* Hf2TiSe3Te3 (P3m1, trigonal): rev-vdW-DF2 ΔH_f -1.0 eV atom⁻¹
* Ti-Nb compound Ti2Nb7 (C2/m, monoclinic), 2 GPa: MACE-MPA-0 (machine-learned potential) average volume per atom 18 Å3/atom
* Cd3Sn2SSe4 (R3m, rhombohedral): MACE-MPA-0 (machine-learned potential) average volume per atom 32 Å3/atom
* Ti-Ta-Ni-Cu compound TiTaNiCu2 (P4/nmm, tetragonal), -3.6% (110) biaxial strain: LDA D(E) averaged from about 0.2 eV below to about 0.2 eV above E_F 0.565 states/eV per atom
* PdRu (P-3m1): GGA-PBEsol D(E) averaged from about 0.2 eV below to about 0.2 eV above E_F 1.323 states/eV per atom, isotropic shear modulus μ (Hill approximation) 94.83 GPa, isotropic Young's modulus in the Voigt–Reuss–Hill (VRH) scheme 253.7 GPa, elastic stiffness constant C11 440.6 GPa, elastic stiffness constant C12 196.3 GPa, elastic stiffness constant C13 161.6 GPa
* Ru2CoSi (F-43m): HSE (remark: without LO-TO splitting) highest phonon wavenumber at q = 0 (without LO–TO splitting) 268 1/cm
* Ag2In2STe3 (C2): r²SCAN electron band mass 0.08 m₀
* wurtzite MgSe (P63mc), -2.25% uniaxial strain along [11-20]: GGA-PBEsol electron band mass 0.19 m₀